First-principles data

compound  symmetry  system  functional  result
clean Ru(0001)  -  band of the antisymmetric C-H stretch of CH3 bonded to O (2 modes per cell) at the reacting site before the step OMe* → H2C=O* + H* (earlier: OMe is adsorbed alone), cell area 1.0 nm²  r2SCAN+rVV10  average length of the stretching bonds 1.093 Å; Cartesian harmonic force constant k coupling the two atoms along their bond 30.0 eV/Å²
MgSe₄Zn₃  P4̄3m, cubic  point defect Ru_Zn, alloy with ordered site occupancies  HSE06  max. stable charge state q 2 e; lowest value of q among the stable charge states -1 e